Computed values

With r²SCAN+rVV10, we obtain for Cu3Pt3Te8 (R-3m) an EFG V_zz (Pt) of -9.99 ×10²¹ V/m² and an EFG asymmetry parameter η at the Pt site of 0.64.
With r²SCAN, we obtain for Mg₂PtCu (P4/mmm, tetragonal) an EFG V_zz (Pt) of -10.6 ×10²¹ V/m² and an EFG asymmetry parameter η at the Pt site of 0.00.
With r²SCAN, we obtain for La₃Ir₂ (R-3, rhombohedral) an EFG V_zz (Ir) of -15.9 ×10²¹ V/m², an EFG asymmetry parameter η at the Ir site of 0.55, an Ir quadrupolar coupling constant C_Q (absolute value) of 315 MHz and a frequency of the uppermost Ir NQR line of 165 MHz.
Calculations on Zr2PtAu (P21/m) with r²SCAN yield an EFG V_zz (Pt) of 24.6 ×10²¹ V/m², an EFG asymmetry parameter η at the Pt site of 0.32, an EFG V_zz (Au) of 27.7 ×10²¹ V/m², an EFG asymmetry parameter η at the Au site of 0.36, an Au quadrupolar coupling constant C_Q (absolute value) of 366 MHz and a frequency of the uppermost Au NQR line of 187 MHz.
With r²SCAN, we obtain for TiNiIrGa (I-4m2, tetragonal) an EFG V_zz (Ir) of -8.22 ×10²¹ V/m², an EFG asymmetry parameter η at the Ir site of 0.00, an Ir quadrupolar coupling constant C_Q (absolute value) of 162 MHz and a frequency of the uppermost Ir NQR line of 81.1 MHz.
Calculations on Nb₃RhIr₂ (P4/mmm, tetragonal) with r²SCAN yield an EFG V_zz (Ir) of 5.44 ×10²¹ V/m², an EFG asymmetry parameter η at the Ir site of 0.00, an Ir quadrupolar coupling constant C_Q (absolute value) of 107 MHz and a frequency of the uppermost Ir NQR line of 53.7 MHz.
With r²SCAN, we obtain for Mg5Pt (Pmma) an EFG V_zz (Pt) of 12.0 ×10²¹ V/m² and an EFG asymmetry parameter η at the Pt site of 0.14.
Calculations on MoFeNiPt (I-4m2, tetragonal) with r²SCAN yield an EFG V_zz (Pt) of -10.5 ×10²¹ V/m² and an EFG asymmetry parameter η at the Pt site of 0.00.
With r²SCAN, we obtain for Mn₃Ir (P4/mmm, tetragonal) an EFG V_zz (Ir) of -3.37 ×10²¹ V/m², an EFG asymmetry parameter η at the Ir site of 0.00, an Ir quadrupolar coupling constant C_Q (absolute value) of 66.4 MHz and a frequency of the uppermost Ir NQR line of 33.2 MHz.
Calculations on La₂PtAu₃Sn₄ (P-4m2, tetragonal) with r²SCAN yield an EFG V_zz (Pt) of -11.9 ×10²¹ V/m² and an EFG asymmetry parameter η at the Pt site of 0.00.
With r²SCAN, we obtain for La₈RuRh₂Pt (P2/m, monoclinic) an EFG V_zz (Pt) of 16.4 ×10²¹ V/m² and an EFG asymmetry parameter η at the Pt site of 0.55.
With r²SCAN, we obtain for Ni₃IrGa₂ (P2/m, monoclinic) an EFG V_zz (Ir) of -6.87 ×10²¹ V/m², an EFG asymmetry parameter η at the Ir site of 0.28, an Ir quadrupolar coupling constant C_Q (absolute value) of 136 MHz and a frequency of the uppermost Ir NQR line of 68.7 MHz.